DFT results

Calculations on the (101) facet of tetragonal Ni2TlS2 (I4/mmm) (film 7.1 angstroms in thickness) with DFT-PBEsol yield a mean density of states in a window of roughly ±0.2 eV centred on EF of 0.956 states/eV per atom.

Calculations on δ′-NbN (P63/mmc) with DFT-PBE yield a lattice parameter along the a axis of 2.983 Å and a lattice parameter c of 5.571 Å. In the lab, it shows a = 2.967, c = 5.538 Å (B8_1).

With rev-vdW-DF2, we obtain for tetragonal ordered Si0.5Ge0.5O2 (P-4m2) a lattice parameter along the a axis of 2.939 Å.

Calculations on the (110) facet of B2 cobalt aluminide (Pm-3m) (film 12.1 angstroms in thickness) with DFT-PBEsol yield a mean density of states in a window of roughly ±0.2 eV centred on EF of 0.545 states/eV per atom.